According to DFT (r2SCAN), NdSc3Hf4O14 in R-3m (remark: 4f moments left out) has a net moment of 0.00 μB/atom. According to r²SCAN+rVV10, AlO6Y3 in #36 has a net moment of 0.00 μB/atom. At the DFT (PBEsol) level, MoPt3Si4 in #62 shows a net moment of 0.00 μB/atom. According to r²SCAN+rVV10, BaC2O2N4·3H2O in P21/c has a net moment of 0.00 μB/atom. At the DFT (r2SCAN) level, GaNiY2 in #11 shows a net moment of 0.00 μB/atom. According to DFT (r2SCAN), BK3N2 in #14 has a net moment of 0.00 μB/atom. According to HSEsol, Mg11Cd4BeTe16 in I-42m has a net moment of 0.00 μB/atom. At the r²SCAN+U level, Cl32GeLi24Mn3 in #139 (remark: the magnetic order is undecided) shows a net moment of 0.08 μB/atom. According to DFT (r2SCAN), trirutile F6LiV2 has a net moment of 0.56 μB/atom. According to DFT (r2SCAN), Ba8V7O22 in R-3m has a net moment of 0.03 μB/atom. At the r²SCAN+rVV10 level, ScSiW in #62 shows a net moment of 0.00 μB/atom. At the r²SCAN+rVV10 level, CsPt2Te3 in #166 shows a net moment of 0.00 μB/atom.